Relaxed structures from a DFT study of a Ge dangling bond (backed by two Si and one Ge) near the interface of SiO2 on relaxed Si0.5Ge0.5(001)

They can include metastable forms and reference structures, such as a clean host or a free molecule. Learned potentials proposed many of the starting structures, and made any amorphous part.

A reaction's end (Ge47H5O72Si89, charge +1), relaxed in r2SCAN:
213
Lattice="11.1006 0 0 0 11.1006 0 0.0499 0.6202 30.3851" pbc="T T T"
O 10.436 5.509 0.11
O 10.966 0.393 0.286
O 5.363 9.19 0.416
O 3.518 10.969 0.441
Ge 1.676 7.308 0.478
Ge 6.658 1.192 0.553
Si 4.707 4.789 0.695
Si 6.627 6.304 0.729
Si 0.961 1.493 0.84
Si 9.934 10.312 0.794
Si 9.514 4.434 0.918
Si 5.864 8.3 1.718
Si 2.707 0.33 1.844
Ge 5.624 2.95 1.934
Si 2.872 5.744 1.878
Ge 0.107 8.593 1.913
Si 8.248 0.176 2.06
Ge 10.965 3.044 2.139
Si 8.197 5.657 2.322
Ge 4.246 7.188 3.235
Ge 4.131 1.595 3.301
Si 1.462 4.394 3.312
Ge 9.74 7.182 3.344
Si 6.989 9.746 3.301
Si 1.538 9.899 3.306
Ge 9.599 1.574 3.487
Si 6.942 4.178 3.559
Ge 5.541 11.184 4.648
Ge 0.044 0.124 4.709
Si 2.791 3.001 4.713
Ge 0.042 5.729 4.721
Ge 5.515 5.683 4.748
Si 2.864 8.533 4.702
Si 8.38 8.529 4.766
Si 8.324 2.926 4.939
Ge 1.438 1.57 6.1
Si 4.117 4.338 6.149
Ge 1.467 7.133 6.101
Ge 7 7.084 6.11
Si 4.167 9.884 6.118
Si 9.733 9.885 6.14
Ge 6.932 1.463 6.165
Si 9.74 4.356 6.159
Ge 0.042 2.974 7.521
Ge 5.546 2.953 7.515
Si 2.769 5.698 7.519
Si 8.35 5.691 7.523
Ge 0.044 8.525 7.52
Ge 5.587 8.526 7.494
Si 2.796 11.244 7.495
Si 8.351 11.21 7.53
Ge 4.137 1.548 8.913
Ge 9.713 1.546 8.893
Si 1.431 4.335 8.915
Si 6.989 4.313 8.895
Ge 4.157 7.108 8.879
Ge 9.705 7.105 8.906
Si 1.45 9.89 8.91
Si 6.987 9.87 8.908
Si 2.794 2.978 10.289
Si 8.36 2.955 10.276
Ge 5.561 5.684 10.267
Ge 11.102 5.668 10.294
Si 2.807 8.51 10.285
Si 8.326 8.514 10.281
Ge 0.033 11.245 10.303
Ge 5.584 11.245 10.295
Si 9.686 9.87 11.645
Ge 1.45 1.588 11.701
Ge 7.008 1.575 11.695
Si 4.151 4.334 11.668
Si 9.697 4.299 11.686
Ge 1.438 7.07 11.668
Ge 6.963 7.102 11.671
Si 4.174 9.872 11.664
Si 8.314 5.665 13.026
Ge 11.069 8.473 12.994
Si 2.844 11.255 13.032
Ge 0.03 2.995 13.116
Ge 5.6 3.041 13.061
Si 2.774 5.638 13.083
Ge 5.54 8.5 13.085
Si 8.368 11.232 13.062
Si 1.39 9.876 14.27
Ge 4.253 1.575 14.424
Ge 9.702 6.994 14.413
Si 7.023 9.837 14.421
Ge 9.703 1.568 14.475
Si 6.94 4.445 14.507
Ge 4.077 7.08 14.47
Si 1.449 4.312 14.568
Si 2.623 8.51 15.725
Si 8.319 3.033 15.798
Si 8.376 8.449 15.777
Ge 0.075 11.205 15.774
Ge 5.705 11.235 15.813
Si 2.817 2.857 15.896
Ge 0.046 5.732 15.966
Ge 5.521 5.83 15.964
Si 10.186 9.393 16.949
Ge 3.742 10.243 16.866
Si 2.001 0.835 16.974
Si 7.131 1.559 17.143
Si 0.831 7.746 17.085
Si 4.226 4.248 17.234
Ge 9.81 4.149 17.331
Si 6.951 7.306 17.29
H 10.799 3.076 17.808
O 8.374 0.912 18.037
O 7.629 6.196 18.265
O 6.366 8.446 18.338
H 3.929 9.857 18.327
Si 5.49 2.619 18.405
O 3.304 5.074 18.367
O 9.78 9.815 18.499
O 1.821 0.734 18.64
O 1.047 7.644 18.738
O 4.336 1.52 18.818
Si 8.795 5.437 19.084
Si 8.898 10.991 19.169
Si 2.896 1.534 19.549
O 0.885 5.163 19.495
O 2.255 2.996 19.622
Si 2.376 4.575 19.599
O 9.836 6.57 19.634
O 6.122 3.121 19.816
Si 0.34 6.655 19.803
Si 6.539 9.108 19.806
O 7.566 10.35 19.837
O 9.832 0.662 20.269
O 8.098 4.744 20.39
O 5.095 9.633 20.358
Si 6.649 4.203 20.87
O 7.073 8.015 20.902
O 3.146 1.016 21.049
O 2.968 5.004 21.037
O 5.559 5.397 20.953
O 3.873 7.431 21.103
O 0.726 7.076 21.314
Si 4.169 5.914 21.571
Si 4.297 8.916 21.578
Si 10.376 11.364 21.74
O 9.92 9.828 21.942
O 0.871 11.411 22.032
O 2.996 9.732 22.06
Si 2.467 11.259 22.218
O 6.767 3.44 22.288
Si 6.826 8.007 22.503
O 9.652 1.188 22.846
O 5.387 8.722 22.792
Si 0.527 6.834 22.888
O 6.867 6.491 23.053
O 4.153 5.819 23.193
O 11.078 5.367 23.286
O 7.96 8.795 23.319
Si 9.537 9.064 23.297
O 10.475 7.791 23.45
O 2.97 0.675 23.676
O 1.909 7.112 23.683
Si 6.474 3.044 23.818
O 5.085 2.241 24.011
O 9.736 3.418 24.141
Si 9.191 1.929 24.192
O 7.585 1.982 24.312
Si 3.178 6.381 24.354
Si 10.104 4.923 24.498
Si 7.165 5.909 24.533
O 9.824 9.941 24.594
Si 3.889 1.456 24.739
O 6.512 4.428 24.68
O 8.764 5.809 24.69
O 2.725 5.149 25.282
O 3.956 7.456 25.287
O 9.757 1.222 25.543
O 2.996 2.55 25.504
O 6.548 6.969 25.617
Si 10.198 10.81 25.844
O 10.889 4.99 25.903
O 4.415 11.51 25.914
O 0.726 10.757 26.073
Si 3.138 3.958 26.272
Si 5.203 7.555 26.309
O 5.262 9.131 26.789
O 4.607 4.176 26.906
O 9.514 10.201 27.182
Si 4.573 10.529 27.163
Si 10.613 4.991 27.484
Si 1.371 10.992 27.514
O 2.183 3.927 27.552
O 4.941 6.687 27.647
O 2.88 10.13 27.559
O 1.571 1.421 27.82
O 9.111 5.497 27.817
O 10.848 3.482 28.09
Si 5.154 5.13 28.093
O 6.7 4.699 28.241
O 0.558 6.042 28.159
H 2.824 9.491 28.304
Si 1.249 2.926 28.368
Si 10.112 9.677 28.59
O 0.587 10.179 28.64
O 5.014 11.154 28.572
O 10.194 8.09 28.749
Si 7.974 5.37 28.962
Si 0.153 7.016 29.394
O 4.403 4.961 29.514
O 7.455 6.781 29.619
H 7.386 2.28 29.657
O 9.296 10.351 29.793
O 1.618 2.912 29.922
O 8.569 4.415 30.145
H 2.753 8.904 30.235
Si 5.066 11.291 30.247

A reaction's end (Ge47H5O72Si89, charge +1), relaxed in r2SCAN:
213
Lattice="11.1006 0 0 0 11.1006 0 0.0499 0.6202 30.3851" pbc="T T T"
O 10.441 5.58 0.125
O 10.965 0.364 0.31
O 5.321 9.181 0.417
O 3.52 10.971 0.434
Ge 6.638 1.164 0.519
Si 4.717 4.771 0.682
Si 6.622 6.309 0.72
Ge 1.412 7.094 0.659
Si 0.965 1.485 0.794
Si 9.915 10.302 0.795
Si 9.519 4.457 0.91
Si 5.862 8.31 1.707
Si 2.713 0.342 1.821
Ge 5.63 2.93 1.921
Si 2.911 5.698 1.938
Si 8.228 0.179 2.045
Ge 0.046 8.624 2.009
Ge 10.974 3.043 2.103
Si 8.185 5.653 2.319
Ge 4.255 7.209 3.249
Ge 4.129 1.592 3.298
Si 1.439 4.369 3.341
Si 6.982 9.75 3.299
Si 1.561 9.918 3.32
Ge 9.704 7.156 3.402
Ge 9.598 1.579 3.461
Si 6.936 4.167 3.552
Ge 0.038 0.134 4.704
Si 2.794 2.987 4.726
Ge 5.515 5.673 4.75
Si 2.863 8.538 4.719
Ge 5.537 11.184 4.65
Ge 0.038 5.719 4.751
Si 8.355 8.538 4.788
Si 8.326 2.922 4.931
Ge 1.431 1.566 6.11
Ge 1.467 7.134 6.114
Ge 6.987 7.081 6.124
Si 4.169 9.887 6.13
Si 9.731 9.89 6.142
Ge 6.934 1.462 6.164
Si 4.115 4.337 6.155
Si 9.731 4.343 6.174
Ge 0.039 2.969 7.534
Ge 5.548 2.952 7.518
Si 2.769 5.697 7.529
Si 8.346 5.689 7.532
Ge 0.039 8.528 7.526
Ge 5.582 8.525 7.509
Si 2.794 11.244 7.504
Si 8.35 11.212 7.536
Ge 4.137 1.548 8.918
Ge 9.711 1.542 8.905
Si 1.43 4.334 8.923
Si 6.987 4.311 8.904
Ge 4.154 7.105 8.892
Ge 9.702 7.105 8.912
Si 1.448 9.889 8.918
Si 6.989 9.87 8.915
Si 2.795 2.978 10.296
Si 8.36 2.955 10.284
Ge 5.562 5.682 10.277
Ge 11.1 5.668 10.301
Si 2.805 8.51 10.293
Si 8.327 8.513 10.289
Ge 0.034 11.244 10.313
Ge 5.585 11.246 10.301
Ge 1.451 1.588 11.709
Ge 7.008 1.575 11.703
Si 4.152 4.332 11.677
Si 9.697 4.298 11.694
Ge 1.438 7.069 11.674
Ge 6.965 7.1 11.68
Si 4.174 9.872 11.669
Si 9.687 9.868 11.653
Si 8.314 5.662 13.037
Ge 11.072 8.473 13.002
Si 2.848 11.257 13.038
Ge 0.032 2.996 13.125
Ge 5.603 3.041 13.07
Si 2.775 5.638 13.088
Ge 5.54 8.5 13.09
Si 8.371 11.234 13.068
Si 1.393 9.877 14.276
Ge 4.258 1.573 14.434
Ge 9.709 6.99 14.418
Si 7.026 9.837 14.423
Ge 9.705 1.569 14.485
Si 6.94 4.443 14.521
Ge 4.077 7.08 14.474
Si 1.455 4.311 14.576
Si 2.627 8.513 15.729
Si 8.323 3.031 15.813
Si 8.382 8.449 15.771
Ge 0.08 11.206 15.779
Ge 5.71 11.232 15.82
Si 2.825 2.858 15.906
Ge 0.054 5.731 15.973
Ge 5.514 5.83 15.971
Ge 3.747 10.244 16.873
Si 2.007 0.836 16.982
Si 10.189 9.391 16.95
Si 0.838 7.748 17.091
Si 7.131 1.554 17.157
Ge 9.821 4.151 17.341
Si 4.221 4.254 17.258
Si 6.954 7.307 17.278
H 10.814 3.079 17.812
O 8.369 0.904 18.053
O 7.633 6.186 18.234
O 6.379 8.451 18.32
H 3.939 9.86 18.333
Si 5.495 2.624 18.422
O 3.272 5.068 18.373
O 9.783 9.81 18.496
O 1.823 0.732 18.642
O 1.059 7.656 18.739
O 4.322 1.548 18.832
Si 8.803 5.457 19.075
Si 8.906 10.982 19.185
O 0.871 5.194 19.54
Si 2.881 1.545 19.566
O 2.212 2.997 19.625
Si 2.352 4.577 19.619
O 9.831 6.61 19.6
O 6.181 3.098 19.815
Si 0.331 6.695 19.82
Si 6.548 9.089 19.802
O 7.579 10.327 19.849
O 9.855 0.65 20.269
O 5.101 9.608 20.344
O 8.113 4.771 20.382
Si 6.674 4.204 20.867
O 5.55 5.366 20.913
O 7.07 7.969 20.873
O 2.963 4.988 21.049
O 3.143 1.019 21.056
O 3.882 7.406 21.103
O 0.67 7.164 21.325
Si 4.179 5.888 21.572
Si 4.308 8.893 21.572
Si 10.396 11.375 21.753
O 3.009 9.715 22.037
O 9.891 9.86 21.981
O 0.891 11.384 22.046
Si 2.492 11.242 22.233
O 6.818 3.466 22.287
Si 6.83 7.949 22.478
O 9.704 1.249 22.828
O 5.409 8.699 22.773
Si 0.533 6.912 22.909
O 6.827 6.435 23.033
O 4.186 5.776 23.189
O 11.009 5.464 23.256
O 7.995 8.672 23.29
Si 9.529 9.102 23.349
O 1.957 7.068 23.644
O 10.61 7.951 23.577
O 3.032 0.634 23.678
Si 6.497 3.043 23.806
O 5.084 2.282 23.936
O 9.661 3.49 24.075
Si 9.203 1.97 24.172
O 7.594 1.958 24.288
Si 3.194 6.321 24.348
Si 10.058 4.976 24.464
Si 7.141 5.911 24.535
O 9.592 10.049 24.625
Si 3.981 1.414 24.73
O 6.547 4.408 24.701
O 8.745 5.886 24.694
O 2.718 5.063 25.232
O 3.937 7.388 25.305
O 9.816 1.318 25.529
O 3.051 2.465 25.526
O 6.518 6.96 25.612
Si 10.158 10.875 25.845
O 4.66 11.526 25.841
O 10.856 4.981 25.868
O 0.66 10.668 26.01
Si 3.124 3.893 26.252
Si 5.181 7.565 26.32
O 5.255 9.124 26.769
O 4.569 4.166 26.925
Si 4.495 10.52 27.107
O 9.473 10.318 27.212
O 2.906 10.259 27.33
Si 10.575 4.965 27.441
Si 1.44 10.897 27.409
O 2.113 3.866 27.492
O 1.38 1.363 27.741
O 4.949 6.683 27.666
O 9.086 5.511 27.799
O 10.782 3.477 28.076
Si 5.127 5.127 28.09
O 0.527 6.016 28.126
Si 1.173 2.852 28.293
O 6.672 4.68 28.275
Si 10.14 9.713 28.546
O 5.01 11.136 28.539
O 0.625 10.112 28.582
O 10.147 8.102 28.66
Si 7.956 5.372 28.945
Si 0.074 7.024 29.289
O 4.372 4.961 29.52
O 7.453 6.783 29.62
H 7.405 2.296 29.664
H 2.557 9.074 29.817
O 9.331 10.3 29.809
O 1.582 2.863 29.85
O 8.595 4.44 30.129
Si 5.043 11.27 30.174
H 3.112 8.911 30.318

A reaction's end (Ge47H5O72Si89, charge +1), relaxed in HSE06:
213
Lattice="11.1006 0 0 0 11.1006 0 0.0499 0.6202 30.3851" pbc="T T T"
O 10.42 5.566 0.133
H 2.978 9.933 0.203
O 10.978 0.353 0.35
O 5.398 9.187 0.423
O 3.449 10.763 0.439
Ge 1.639 7.314 0.515
Ge 6.64 1.219 0.555
Si 4.689 4.82 0.704
Si 0.956 1.493 0.793
Si 6.626 6.301 0.756
Si 9.925 10.285 0.814
Si 9.518 4.464 0.913
Si 5.875 8.296 1.739
Ge 5.607 2.976 1.935
Si 2.858 5.761 1.9
Si 2.628 0.362 1.973
Ge 0.076 8.576 1.955
Si 8.233 0.172 2.055
Ge 10.982 3.058 2.109
Si 8.197 5.65 2.342
Ge 4.237 7.202 3.245
Ge 4.164 1.6 3.324
Si 1.465 4.393 3.318
Si 6.992 9.745 3.313
Ge 9.726 7.172 3.383
Si 1.488 9.882 3.365
Ge 9.596 1.591 3.46
Si 6.938 4.177 3.572
Ge 0.011 0.146 4.731
Si 2.78 2.999 4.722
Ge 0.04 5.717 4.737
Si 2.865 8.536 4.726
Ge 5.551 11.169 4.669
Ge 5.509 5.689 4.751
Si 8.371 8.53 4.788
Si 8.327 2.926 4.94
Ge 1.431 1.573 6.114
Ge 1.464 7.129 6.114
Ge 6.992 7.085 6.123
Si 4.161 9.889 6.139
Ge 6.938 1.464 6.174
Si 4.115 4.339 6.151
Si 9.735 4.354 6.17
Si 9.719 9.888 6.159
Ge 0.037 2.978 7.534
Ge 5.548 2.958 7.517
Si 2.768 5.695 7.527
Si 8.348 5.692 7.53
Ge 0.041 8.528 7.529
Ge 5.583 8.527 7.508
Si 2.791 11.249 7.507
Si 8.347 11.211 7.548
Ge 9.712 1.548 8.906
Ge 4.136 1.554 8.919
Si 1.431 4.337 8.924
Si 6.99 4.316 8.901
Ge 4.154 7.107 8.888
Ge 9.701 7.109 8.913
Si 1.45 9.892 8.918
Si 6.984 9.871 8.92
Si 2.794 2.984 10.296
Si 8.36 2.961 10.281
Ge 5.564 5.686 10.273
Ge 11.101 5.673 10.3
Si 2.805 8.513 10.29
Si 8.325 8.517 10.29
Ge 0.037 11.248 10.312
Ge 5.583 11.25 10.301
Si 9.686 9.873 11.647
Ge 1.453 1.592 11.71
Ge 7.009 1.58 11.698
Si 4.152 4.339 11.672
Si 9.696 4.304 11.69
Ge 1.44 7.075 11.671
Ge 6.964 7.104 11.681
Si 4.172 9.875 11.666
Si 8.316 5.666 13.034
Ge 11.072 8.48 12.996
Si 2.85 11.258 13.036
Ge 0.031 3.004 13.12
Ge 5.603 3.047 13.062
Si 2.777 5.644 13.082
Ge 5.538 8.506 13.089
Si 8.373 11.238 13.058
Si 1.395 9.881 14.271
Ge 4.259 1.578 14.426
Ge 9.708 7 14.413
Si 7.03 9.846 14.413
Ge 9.703 1.574 14.475
Si 6.943 4.445 14.513
Ge 4.072 7.087 14.473
Si 1.456 4.322 14.566
Si 2.619 8.52 15.729
Si 8.324 3.033 15.805
Si 8.384 8.462 15.763
Ge 0.085 11.215 15.764
Ge 5.716 11.242 15.81
Si 2.825 2.866 15.888
Ge 0.052 5.741 15.962
Ge 5.519 5.833 15.959
Si 10.19 9.409 16.943
Ge 3.748 10.255 16.858
Si 2.013 0.849 16.963
Si 0.827 7.757 17.092
Si 7.132 1.565 17.156
Si 4.22 4.255 17.238
Ge 9.83 4.149 17.324
Si 6.96 7.311 17.263
H 10.822 3.074 17.792
O 8.354 0.926 18.074
O 7.659 6.193 18.202
O 6.381 8.445 18.309
H 3.939 9.87 18.319
Si 5.485 2.629 18.405
O 3.277 5.068 18.353
O 9.789 9.847 18.482
O 1.822 0.75 18.62
O 1.039 7.653 18.739
O 4.317 1.545 18.796
Si 8.805 5.448 19.057
Si 8.903 10.996 19.19
Si 2.885 1.549 19.545
O 0.879 5.187 19.514
O 2.231 3.004 19.616
Si 2.362 4.582 19.601
O 9.831 6.585 19.608
O 6.137 3.108 19.808
Si 0.328 6.677 19.817
Si 6.547 9.085 19.788
O 7.585 10.314 19.839
O 9.838 0.659 20.289
O 8.094 4.753 20.343
O 5.102 9.609 20.323
Si 6.662 4.201 20.853
O 5.551 5.371 20.929
O 7.057 7.965 20.859
O 3.157 1.024 21.032
O 2.969 5.004 21.025
O 3.886 7.418 21.098
O 0.667 7.119 21.328
Si 4.176 5.901 21.566
Si 4.313 8.905 21.557
Si 10.41 11.396 21.765
O 3.02 9.735 22.026
O 9.929 9.879 22.001
O 0.908 11.416 22.025
Si 2.504 11.261 22.216
O 6.832 3.459 22.266
Si 6.827 7.962 22.463
O 5.412 8.717 22.755
O 9.738 1.264 22.858
Si 0.52 6.886 22.913
O 6.834 6.457 23.034
O 4.164 5.791 23.18
O 7.992 8.703 23.248
O 11.006 5.443 23.285
Si 9.53 9.098 23.34
O 10.581 7.922 23.551
O 3.04 0.655 23.662
O 1.935 7.063 23.66
Si 6.51 3.045 23.785
O 5.114 2.258 23.913
Si 9.227 1.962 24.21
O 9.74 3.463 24.19
O 7.62 1.987 24.282
Si 3.184 6.328 24.349
Si 10.075 4.977 24.517
Si 7.136 5.911 24.527
O 9.582 10.002 24.641
Si 3.999 1.421 24.714
O 6.525 4.414 24.669
O 8.733 5.852 24.699
O 2.74 5.068 25.242
O 3.935 7.395 25.298
O 3.097 2.484 25.519
O 9.78 1.261 25.564
O 6.511 6.96 25.602
O 4.662 11.524 25.829
O 10.866 5.069 25.918
Si 10.136 10.823 25.864
O 0.642 10.633 26.012
Si 3.151 3.902 26.261
Si 5.178 7.564 26.311
O 5.244 9.126 26.757
O 4.585 4.177 26.951
Si 4.486 10.517 27.084
O 9.461 10.257 27.226
O 2.902 10.297 27.338
Si 1.422 10.907 27.398
O 2.137 3.862 27.495
Si 10.602 5.023 27.495
O 1.359 1.381 27.685
O 4.958 6.694 27.66
O 9.103 5.532 27.848
O 10.808 3.515 28.096
Si 5.142 5.148 28.106
O 0.558 6.045 28.194
Si 1.181 2.855 28.279
O 6.684 4.702 28.286
O 5.019 11.123 28.531
Si 10.148 9.707 28.574
O 0.615 10.165 28.593
O 10.189 8.112 28.74
Si 7.963 5.385 28.976
Si 0.134 7.048 29.386
O 4.393 4.994 29.537
H 7.342 2.288 29.638
O 7.445 6.785 29.657
O 1.616 2.795 29.834
O 9.329 10.332 29.815
Si 5.154 11.243 30.144
O 8.565 4.432 30.163
H 2.735 8.93 30.337

A reaction's end (Ge47H5O72Si89, charge +1), relaxed in HSE06:
213
Lattice="11.1006 0 0 0 11.1006 0 0.0499 0.6202 30.3851" pbc="T T T"
O 10.44 5.591 0.157
O 10.962 0.356 0.336
O 5.322 9.174 0.429
Ge 6.642 1.159 0.525
O 3.529 10.961 0.451
Si 4.725 4.78 0.707
Si 6.627 6.311 0.75
Ge 1.414 7.091 0.683
Si 0.963 1.48 0.791
Si 9.916 10.295 0.812
Si 9.519 4.462 0.93
Si 5.862 8.312 1.722
Si 2.715 0.346 1.824
Ge 5.637 2.927 1.929
Si 2.919 5.698 1.962
Ge 0.047 8.625 2.033
Si 8.228 0.176 2.055
Ge 10.983 3.043 2.109
Si 8.188 5.653 2.342
Ge 4.129 1.597 3.305
Ge 4.258 7.217 3.263
Si 6.985 9.75 3.31
Si 1.566 9.926 3.33
Si 1.446 4.369 3.352
Ge 9.706 7.16 3.419
Ge 9.6 1.581 3.466
Si 6.937 4.163 3.563
Ge 0.039 0.137 4.71
Si 2.796 2.99 4.736
Si 2.866 8.546 4.728
Ge 5.537 11.186 4.654
Ge 0.04 5.718 4.76
Ge 5.518 5.675 4.754
Si 8.355 8.542 4.8
Si 8.33 2.922 4.939
Ge 1.434 1.567 6.117
Ge 1.47 7.137 6.119
Ge 6.989 7.081 6.131
Si 4.171 9.893 6.138
Si 9.732 9.895 6.148
Ge 6.935 1.461 6.168
Si 4.116 4.341 6.161
Si 9.732 4.345 6.18
Ge 0.042 2.973 7.538
Ge 5.551 2.956 7.519
Si 2.772 5.7 7.533
Si 8.349 5.69 7.536
Ge 0.041 8.532 7.53
Ge 5.584 8.528 7.512
Si 2.796 11.246 7.509
Si 8.353 11.214 7.54
Ge 9.713 1.546 8.908
Ge 4.139 1.553 8.921
Si 1.434 4.337 8.925
Si 6.991 4.313 8.905
Ge 4.156 7.11 8.895
Ge 9.704 7.109 8.915
Si 1.452 9.892 8.92
Si 6.993 9.872 8.917
Si 2.797 2.984 10.297
Si 8.362 2.96 10.284
Ge 5.565 5.686 10.277
Ge 11.104 5.672 10.301
Si 2.806 8.515 10.295
Si 8.328 8.517 10.291
Ge 0.038 11.248 10.314
Ge 5.588 11.249 10.3
Si 9.689 9.872 11.65
Ge 1.455 1.592 11.711
Ge 7.011 1.579 11.7
Si 4.154 4.338 11.675
Si 9.698 4.303 11.691
Ge 1.441 7.074 11.674
Ge 6.966 7.104 11.682
Si 4.176 9.876 11.667
Si 8.318 5.665 13.034
Ge 11.073 8.478 12.999
Si 2.853 11.259 13.036
Ge 0.033 3.003 13.122
Ge 5.605 3.046 13.065
Si 2.779 5.643 13.085
Ge 5.539 8.505 13.09
Si 8.375 11.237 13.061
Si 1.399 9.881 14.271
Ge 4.261 1.577 14.428
Ge 9.709 6.997 14.414
Si 7.031 9.843 14.415
Ge 9.705 1.574 14.478
Si 6.945 4.444 14.515
Ge 4.075 7.086 14.476
Si 1.458 4.32 14.569
Si 2.622 8.52 15.729
Si 8.326 3.033 15.808
Si 8.384 8.458 15.763
Ge 0.087 11.214 15.765
Ge 5.717 11.24 15.811
Si 2.827 2.865 15.891
Ge 0.053 5.738 15.964
Ge 5.521 5.832 15.963
Si 10.191 9.405 16.938
Ge 3.749 10.255 16.861
Si 2.014 0.849 16.966
Si 0.828 7.756 17.088
Si 7.132 1.563 17.156
Si 4.222 4.254 17.242
Ge 9.832 4.148 17.329
Si 6.963 7.307 17.268
H 10.824 3.073 17.796
O 8.356 0.922 18.07
O 7.66 6.188 18.208
O 6.384 8.44 18.316
H 3.941 9.87 18.322
Si 5.486 2.626 18.409
O 3.279 5.067 18.357
O 9.785 9.838 18.477
O 1.821 0.753 18.624
O 1.038 7.656 18.736
O 4.316 1.546 18.806
Si 8.807 5.446 19.064
Si 8.904 10.991 19.184
O 0.882 5.193 19.521
Si 2.882 1.551 19.551
O 2.229 3.006 19.622
Si 2.363 4.585 19.605
O 9.832 6.585 19.613
O 6.148 3.103 19.808
Si 0.33 6.684 19.818
Si 6.55 9.085 19.793
O 7.585 10.316 19.838
O 9.847 0.647 20.28
O 5.103 9.608 20.325
O 8.098 4.752 20.352
Si 6.665 4.195 20.858
O 5.553 5.363 20.933
O 7.063 7.973 20.871
O 3.148 1.025 21.039
O 2.971 5.007 21.029
O 3.899 7.417 21.111
O 0.671 7.139 21.325
Si 4.181 5.897 21.574
Si 4.317 8.908 21.563
Si 10.407 11.384 21.759
O 3.019 9.731 22.025
O 9.92 9.87 22.001
O 0.903 11.405 22.034
Si 2.501 11.256 22.221
O 6.828 3.451 22.271
Si 6.827 7.969 22.473
O 9.722 1.253 22.841
O 5.417 8.734 22.763
Si 0.526 6.897 22.909
O 6.814 6.463 23.039
O 4.165 5.78 23.187
O 11.001 5.453 23.261
O 7.997 8.693 23.27
Si 9.533 9.099 23.35
O 10.594 7.932 23.563
O 3.039 0.646 23.668
O 1.939 7.06 23.659
Si 6.506 3.038 23.791
O 5.111 2.25 23.923
O 9.715 3.47 24.129
Si 9.222 1.963 24.19
O 7.616 1.978 24.288
Si 3.185 6.323 24.353
Si 10.06 4.976 24.478
Si 7.126 5.91 24.526
O 9.591 10.013 24.647
Si 3.996 1.41 24.724
O 6.524 4.409 24.672
O 8.726 5.858 24.68
O 2.731 5.066 25.246
O 3.935 7.389 25.303
O 9.804 1.284 25.542
O 3.088 2.477 25.517
O 6.51 6.951 25.614
O 4.654 11.518 25.843
O 10.846 5.04 25.885
Si 10.151 10.846 25.859
O 0.651 10.64 26.019
Si 3.137 3.894 26.26
Si 5.177 7.564 26.318
O 5.25 9.122 26.766
O 4.566 4.172 26.959
Si 4.492 10.517 27.11
O 9.471 10.3 27.23
O 2.904 10.26 27.336
Si 1.436 10.887 27.41
O 2.109 3.849 27.483
Si 10.57 4.975 27.455
O 1.365 1.354 27.722
O 4.949 6.69 27.666
O 9.087 5.517 27.83
O 10.776 3.473 28.05
Si 5.127 5.142 28.111
O 0.529 6 28.164
Si 1.16 2.841 28.276
O 6.669 4.694 28.3
O 5.006 11.124 28.546
Si 10.147 9.705 28.562
O 0.629 10.111 28.592
O 10.164 8.097 28.675
Si 7.955 5.38 28.971
Si 0.076 7.017 29.314
O 4.377 4.995 29.542
H 7.41 2.294 29.669
O 7.453 6.785 29.651
O 1.559 2.845 29.834
O 9.342 10.288 29.826
H 2.521 9.062 29.87
O 8.595 4.446 30.151
Si 5.044 11.259 30.181
H 3.076 8.897 30.378
